Calculated properties

## CuCrHfS4 (Cm)
r2SCAN + SOC results
μ_orb of Cr (spins ∥ b): -0.018 μB
orbital moment μL of Cr for spins parallel to [−0.06 0 1]: -0.019 μB

## Sm2UO6 (Immm)
r²SCAN results
remark: 4f levels left out
formation energy with SOC: -3.716 eV per atom

## AgS2Sc (P-3m1, no. 164), Mn dopant on a Sc site, under the most favorable growth conditions for the defect
r2SCAN with HSE06 band edges results
defect formation enthalpy with the Fermi energy at midgap: 0.27 eV

## SrMg(100) covered by Nb21S8(110)
r2SCAN+rVV10 results
remark: the work of separation and contact potential missed their lab checks
Φ(Nb21S8) − Φ(SrMg): 0.38 eV

## ordered AgAlTe0.5S1.5 (C2, no. 5)
r²SCAN results
√⟨u²⟩ per Cartesian component for Ag at 298 K: 0.174 Å
√⟨u²⟩ per Cartesian component for Al at 298 K: 0.106 Å
√⟨u²⟩ per Cartesian component for Te at 298 K: 0.119 Å
√⟨u²⟩ per Cartesian component for S at 298 K: 0.114 Å

## Eu2IrGa3 (P63/mmc)
r2SCAN+U results
θCW: 54 K

## Ti0.7Ta0.3O2.15/4H-SiC
r²SCAN results
remark: a learned potential made the glass
gate insulator density ρ_ins: 4.499 g/cm³
optical permittivity of the dielectric: 4.361

## F6ReSn (Fm-3m, no. 225)
r2SCAN + SOC results
MAE/V: 0.047 MJ/m³
MAE: 0.048 meV per magnetic atom

## Al5Co2Ti (I4/mmm, no. 139)
r²SCAN results
incompressibility: 141 GPa

## B2OsTm (Pnma, no. 62)
r²SCAN results
osmium electric field gradient (Vzz): 16.9 ×10²¹ V/m²
asymmetry parameter of the electric field gradient at Os: 0.69
magnitude of CQ(Os): 352 MHz
highest Os NQR frequency: 190 MHz
boron electric field gradient (Vzz): 0.38 ×10²¹ V/m²

## Ba3LaO4 (Pmn2_1, no. 31)
r²SCAN results
net magnetization: 0.00 μB per atom

## CrGaNi6 (P4/mmm, no. 123)
r2SCAN + SOC results
MAE/V: -0.23 MJ/m³

## BBaNaO3 (C2/m, no. 12), T = 300 K
r²SCAN results
κL along a in a single 100 nm grain: 1.9 W/mK
lattice thermal conductivity along the b axis within a single 100 nm grain: 1.8 W/mK
c-axis κph within one 100 nm crystallite: 1.5 W/mK

## FeNi2Ti3 (Cmmm, no. 65)
r2SCAN + SOC results
μ_orb of Fe (spins ∥ b): 0.030 μB
Fe orbital moment for magnetization along the a axis: 0.026 μB

## Ba2IrO12Os3 (C2, no. 5)
r²SCAN results
E_hull: 56 meV atom⁻¹
electronic density of states at the Fermi level N(EF): 0.13 per eV per atom
bare Sommerfeld coefficient: 5.4 mJ/(mol K²)

## Ba2F4O3W (Cc, no. 9), W self-interstitial, under the most favorable growth conditions for the defect
r2SCAN with HSE06 band edges results
remark: further charges may be stable
formation energy E_f of the defect with charge +6 for a Fermi level at the top of the valence band: -15.66 eV
formation energy E_f of the defect with charge +5 for a Fermi level at the top of the valence band: -13.66 eV
formation energy E_f of the defect with charge +4 for a Fermi level at the top of the valence band: -10.67 eV
formation energy E_f of the defect with charge +3 for a Fermi level at the top of the valence band: -7.35 eV
formation energy E_f of the defect with charge +2 for a Fermi level at the top of the valence band: -2.96 eV
formation energy E_f of the defect with charge +1 for a Fermi level at the top of the valence band: 0.89 eV

## Ag2GeHgS2Se2 (C2, no. 5)
r2SCAN+rVV10 results
mercury electric field gradient (Vzz): 23.1 ×10²¹ V/m²
asymmetry parameter of the electric field gradient at Hg: 0.70
magnitude of CQ(Hg): 216 MHz
highest Hg NQR frequency: 116 MHz

## Si(111)/cubic C(111) interface
r2SCAN+rVV10 with HSE06 band edges results
barrier height for holes going from Si to C: 1.04 eV
barrier height for electrons going from C to Si: -3.14 eV
experiment: C on Si: Schottky barrier for holes 0.45 eV (298 K, mechanically exfoliated graphene contact, p-type Si, approximate), Schottky barrier for electrons 0.54 eV (n-type Si, graphite contact, approximate)

## CoPd2Pt6 (P-6m2, no. 187)
r2SCAN + SOC results
MAE/V: 4.01 MJ/m³
MAE: 3.4 meV per magnetic atom

## RbAuPSeS2 (C2/m), 197Au Mössbauer spectrum
r2SCAN+rVV10 results
nuclear quadrupole splitting of Au: -5.51 mm/s
gold electric field gradient (Vzz): -51.8 ×10²¹ V/m²
asymmetry parameter of the electric field gradient at Au: 0.12

## YInO3(10-10)/PbSe(100) interface
r2SCAN+rVV10 with HSE06 band edges results
remark: this method missed its lab check
barrier height for electrons going from PbSe to YInO3: 0.71 eV

## Y3Ti2Al9 (Immm)
r²SCAN results
θCW: -197 K

## GaHfLa (P4/nmm, no. 129)
r²SCAN results
antiferromagnetic transition temperature: 120 K
θCW: 153 K

## Ca2MgBi2 (Cmc21)
r2SCAN + SOC results
remark: The undoped crystal's own electrons and holes change the coefficient by 10 μV/K or more up to 10¹⁸ per cm³ at 300 K, up to 10¹⁹ at 600 K and up to 10¹⁹ at 900 K, and the second set's often at heavier doping and lower temperature too. Those values, of which some even have their sign reversed, hang on the gap, and on giving electrons and holes the same relaxation time. r2SCAN usually makes a gap too narrow. HSE06 gives these bands a gap of 0.20 eV
intrinsic Seebeck coefficient at 600 K: -1 uV/K

## Rb2Au2SeS (Amm2)
r2SCAN+rVV10 results
gold electric field gradient (Vzz): -51.8 ×10²¹ V/m²
asymmetry parameter of the electric field gradient at Au: 0.09
magnitude of CQ(Au): 685 MHz
highest Au NQR frequency: 343 MHz

## AgHg2GaSe4 (I-42m)
r2SCAN+rVV10 results
mercury electric field gradient (Vzz): -1.62 ×10²¹ V/m²
asymmetry parameter of the electric field gradient at Hg: 0.00
magnitude of CQ(Hg): 15.1 MHz
highest Hg NQR frequency: 7.57 MHz

## Gd5Si3 on GaN(000-1)
r²SCAN results
interfacial energy γ: 0.26 J m-2

## Al4Au2La3 (C2/m, no. 12)
r²SCAN results
gold electric field gradient (Vzz): -8.31 ×10²¹ V/m²
asymmetry parameter of the electric field gradient at Au: 0.98
magnitude of CQ(Au): 110 MHz
highest Au NQR frequency: 63.1 MHz

## IrNi12Pt3 (P4/mmm, no. 123)
r2SCAN + SOC results
MAE/V: 1.96 MJ/m³
MAE: 0.18 meV per magnetic atom
μ₀H_K: 6.6 T
dimensionless magnetic hardness (κ): 2.09
theoretical (BH)_max: 113 kJ/m³

## CrNb3Se6 (P1, no. 1)
r2SCAN + SOC results
orbital moment μL of Cr for spins parallel to [0.25 1 −0.13]: 0.015 μB
orbital moment μL of Cr for spins parallel to [1 0.25 0.09]: 0.010 μB

## chalcopyrite BCuSe2, Se on the B site
HSE results
ε(2-/3-) − Ev: 1.98 eV
Ec − ε(2-/3-): 0.41 eV

## Pd2PtZn9 (P-1)
r²SCAN results
platinum electric field gradient (Vzz): -8.85 ×10²¹ V/m²
asymmetry parameter of the electric field gradient at Pt: 0.88